## AlGa3O6 in No. 8
GFN1-xTB (tight binding) results
cell volume per atom: 11.1 Å³ per atom

## Ga2AlAs3 in I-4m2
GW (G0W0@PBEsol) results
calculated VBM–CBM gap: 1.69 eV

## Bi, atomically thin sheet
vdW-DF-cx results
average in-plane Young's modulus of the sheet: 23.32 N/m

## CaPd2As2 in No. 139, (001) plane strained biaxially by -4.5%, remaining dimensions unchanged
LDA results
density of states within about 0.2 eV of the Fermi energy: 0.386 states/eV per atom